DFT results

[vdW-DF-cx] ordered Ta₀.₈Nb₀.₂N [#187] (remark: doubtful: it includes the strain energy of another functional's geometry): E_form = -1.62 eV atom⁻¹
[vdW-DF-cx] LiIn₂AsS₂ [#119]: E_form = -0.74 eV atom⁻¹
[TM] Sr₂Cu [#225]: E_form = 0.22 eV atom⁻¹
[r2SCAN+SOC] Ta₃AlC [#63] (remark: doubtful: it includes the strain energy of another functional's geometry): E_form = -0.55 eV atom⁻¹
[PBEsol] In4Al3As2Bi5 [R3m]: E_form = 0.03 eV atom⁻¹
[HSE06] Ta₂Ti₅ [#139]: E_form = 0.15 eV atom⁻¹
[HSE06] Mo₄AlC₂As [#187] (remark: doubtful: it includes the strain energy of another functional's geometry): E_form = -0.11 eV atom⁻¹
[r2SCAN] PdPt2Te3Se3 [R3]: E_form = -0.39 eV atom⁻¹
[r2SCAN] CsSnSbBr₆ [#149]: E_form = -1.15 eV atom⁻¹
[HSE06] LiCuGa₂Se₂S₂ [#5]: E_form = -0.88 eV atom⁻¹
[LDA] Ni₂In [#227]: E_form = -0.07 eV atom⁻¹
[HSE06] MgYPd₄ [#216]: E_form = -0.83 eV atom⁻¹
[r2SCAN] ordered In₀.₅Ga₀.₅P [#156]: E_form = -0.40 eV atom⁻¹
[MS-B86bl] MnP-type IrSi [Pnma] (remark: doubtful: it includes the strain energy of another functional's geometry): E_form = -0.63 eV atom⁻¹; vs observed: formation enthalpy = -134 kJ/mol (298 K)
[PBEsol] KYSeS [#12] (remark: doubtful: it relaxed to a cell whose proportions differ from the given one's by over 8%): E_form = -1.82 eV atom⁻¹
[r2SCAN+D3(BJ)-ATM] BaYAgS2Se [Cmcm] (remark: doubtful: it includes the strain energy of another functional's geometry): E_form = -1.91 eV atom⁻¹